formula  symmetry  theory  cell volume per atom [A^3/atom]
BaSrHf2O6  Cmmm  GGA-PBE  14.4